First-principles data

Calculations on an In atom (bonded to 5 O; 3.26 Å from the defect) at an O vacancy holding one H (charge +1; as H on metal; the missing O was bonded to 2 In and 1 Ga; nearest metals In at 2.0 Å, In at 2.2 Å, Ga at 2.9 Å, Ga at 3.1 Å and Zn at 3.2 Å) in underdense amorphous InGaZnO4 of density 5.53 g/cm³ with HSE06 on r2SCAN geometries (remark: such values missed their lab check, which had only other elements; a learned potential made the glass) yield a QCC C_Q for In-115 of -75 MHz.